Calculated properties

clean Ru(0001), reaction HfCp(NMe2)3 → Hf(C5H5)(NMe2)2* + NMe2* (HfCp(NMe2)3 = (cyclopentadienyl)tris(dimethylamido)hafnium) at a full inhibitor layer of octylphosphonic acid (bound by OctPO3H2 → PC8H18O3* + ½ H2; 5.7 per nm²), less one molecule per cell,, surface cell area 1.57 nm²; r²SCAN+rVV10 (remark: not checked against measurements; a surface atom is drawn up, over an unknown barrier; from a constrained structure, not a true saddle; the reference layer relaxed to a lower form); transition-state energy (relative to the separated reactants) 7.47 eV; activation barrier (from the adsorbed state) 8.21 eV; shift of the transition-state energy by the inhibitor (inhibited less uninhibited surface, each at its best site) 9.96 eV
pristine (100) surface of TiN, reaction Ru(cymene)(chd) → Ru(cymene)* + chd* (Ru(cymene)(chd) = (1,3-cyclohexadiene)(p-cymene)ruthenium) at a full inhibitor layer of acetylacetone (enol) (bound by Hacac → C5H7O2* + ½ H2; 3.4 per nm²), surface cell area 1.78 nm²; r²SCAN+rVV10 (remark: not checked against measurements; a surface atom is drawn up, over an unknown barrier; from a constrained structure, not a true saddle); transition-state energy (relative to the separated reactants) 6.33 eV
clean W(110), reaction Ta(NtBu)(NMe2)3 → C10H26N4Ta* + H* (by C-H scission; Ta(NtBu)(NMe2)3 = (tert-butylimido)tris(dimethylamido)tantalum) at a full inhibitor layer of aniline (bound by aniline → C6H6N* + ½ H2; 2.7 per nm²), less one molecule per cell,, surface cell area 1.48 nm²; rev-vdW-DF2//r²SCAN+rVV10 (remark: not checked against measurements); transition-state energy (relative to the separated reactants) -0.28 eV; shift of the transition-state energy by the inhibitor (inhibited less uninhibited surface, each at its best site) 3.10 eV; reaction energy (from the separated reactants to the adsorbed products) -1.15 eV
amorphous HfO2 carrying chemisorbed O-Co(C5H5)* (from CoCp2 + O-H*, CpH eliminated), 6.7 OH per nm², reaction Co(C5H5)* + H2 → CoH* + CpH, surface cell area 1.19 nm²; optB88-vdW//r²SCAN+rVV10 (remark: not checked against measurements; a spin crossing wasn't calculated; its electronic state is in doubt; one patch of a glass that a learned potential made; the precursor's own reaction is doubtful; the reference surface relaxed to a lower form); transition-state energy (relative to the separated reactants) 1.22 eV
methylated amorphous SiO2 as a model for SiOCH, with 2.8 Si–CH3 nm⁻² and 1.4 OH nm⁻², reaction [C2H3O2]* + Ru(acac)2(CO)2 → [C2H3O2]Ru(acac)2(CO)* + CO (Ru(acac)2(CO)2 = bis(acetylacetonato)dicarbonylruthenium) at a full inhibitor layer of acetic acid (bound by AcOH + OH* → C2H3O2* + H2O; 0.7 per nm²), surface cell area 1.45 nm²; ωB97M-V//r²SCAN+rVV10 (remark: not checked against measurements; one patch of a glass that a learned potential made; the slab may have a lower form); transition-state energy (relative to the separated reactants) 1.45 eV; reaction energy (from the separated reactants to the adsorbed products) 0.29 eV; reaction energy (from the separated reactants to the separated products) 0.50 eV
bare Cu(111), reaction [C4H9S]* + AlH3(NMe3) → [C4H9S]AlH3* + NMe3 (AlH3(NMe3) = trihydrido(trimethylamine)aluminium) at a full inhibitor layer of butanethiol (bound by BuSH → C4H9S* + ½ H2; 6.1 per nm²), 1.48 nm² cell; rev-vdW-DF2//r²SCAN+rVV10 (remark: not checked against measurements; a higher saddle may lie on the way); transition-state energy (relative to the separated reactants) 2.31 eV; activation barrier (from the adsorbed state) 2.57 eV